First-principles data

We ran r2SCAN+D3(BJ) on neutral Vac(Se) (next to 2 Hf and 1 Ta) in titanium hafnium tantalum selenide TiHfTaSe6 (space group P1, No. 1) (36-atom cell) and found that its density of states within about 0.4 eV of the Fermi level is 0.411 states/eV per atom.